DFT results

When one impact of a neutral 25 eV He atom on bare W(100) (incident along the normal, on a line that passes 0.35 Å from W 1.5 Å below the top and 1.87 Å from W 3.1 Å below the top, slab at 0 K, depths below the host's highest atom, negative above it) is calculated with r2SCAN molecular dynamics (remark: one trajectory, not a mean), the E_kin of the slab at 0.4 fs is 0.00 eV, the E_kin of the slab at 2.3 fs is 0.00 eV, the E_kin of the slab at 4.1 fs is 0.00 eV, the E_kin of the slab at 6.1 fs is 0.00 eV, the E_kin of the slab at 8.1 fs is 0.00 eV and the E_kin of the slab at 10.2 fs is 0.08 eV. When one impact of a neutral 4 eV Xe atom on clean Pt(111) (θi = 45° from the normal, impact parameters b1 = 0.88 Å and b2 = 1.29 Å (both top-layer Pt), Ts = 0 K, depth = 0 at the topmost host atom, negative above) is calculated with r2SCAN molecular dynamics (remark: one trajectory, not a mean), the E_kin of the slab at 1.3 fs is 0.00 eV, the E_kin of the slab at 27.2 fs is 0.00 eV, the E_kin of the slab at 53.6 fs is 0.00 eV, the E_kin of the slab at 80.2 fs is 0.00 eV, the E_kin of the slab at 107.6 fs is 0.02 eV and the E_kin of the slab at 137.2 fs is 0.20 eV. We ran r2SCAN molecular dynamics on one impact of a neutral 5 eV H atom on Si(100)-(2×1), with one Cl on each dimer atom (incident along the normal, on a line that passes 1.91 Å from Si 1.2 Å below the top and 0.14 Å from Si 2.5 Å below the top, slab at 0 K, depths below the host's highest atom, negative above it) (remark: one trajectory, not a mean) and found that its E_kin of the slab at 40.2 fs is 0.24 eV and its E_kin of the slab at 80.5 fs is 0.31 eV.